DFT results

an Ag (100) contact on BaO (100) was studied in r²SCAN+rVV10 with HSE06 band edges (remark: this method failed a lab check: a barrier's change between two metals on one substrate), where its n-type Schottky barrier height equals 1.45 eV and its p-type Schottky barrier height equals 1.77 eV.
the SrSiO3 (10-1)/K2PtCl6 (100) heterojunction was studied in r²SCAN+rVV10 with HSE06 band edges, where its valence band offset of SrSiO3 with respect to K2PtCl6 equals 0.00528 eV and its conduction band offset of SrSiO3 with respect to K2PtCl6 equals 3.54 eV.
C2/c NdNbO4(22-1) on Fd-3m Ge(111) was studied in r²SCAN+rVV10, where its work per unit area to separate the interface into two free surfaces equals 1.18 J m-2, its shortest film–substrate distance equals 1.83 Å and its interfacial dipole shift equals -0.558 eV.
Ti3InN (111) on a Nb3B2 (100) substrate was studied in r²SCAN+rVV10, where its work per unit area to separate the interface into two free surfaces equals 4.24 J m-2, its shortest film–substrate distance equals 2.19 Å and its contact potential difference Φ(Ti3InN) − Φ(Nb3B2) equals 0.0300 eV.
the Si (100)/YSi interface was studied in r²SCAN with HSE06 band edges, where its n-type Schottky barrier height equals 0.331 eV and its p-type Schottky barrier height equals 0.788 eV.
TiB2 (0001) on a hexagonal CdS (0001)B substrate, coincidence cell 4 was studied in r²SCAN+rVV10 (remark: this method failed a lab check: work of separation), where its work per unit area to separate the interface into two free surfaces equals 3.90 J m-2.
Within DFT-r2SCAN, Mg2CdO3 (space group P-3m1, no. 164) is found to have a magnetization M of 0.00 μ_B/atom.
Within r²SCAN with HSE06 band edges, Gd on In2AsP(001) (remark: this method failed a lab check: a barrier's change between two contacts on one III–V crystal; this method failed a lab check: a barrier's change between two nitrides or other such compounds on Si or Ge; 4f levels left out) is found to have an n-type Schottky barrier height of -0.176 eV and a p-type Schottky barrier height of 0.927 eV.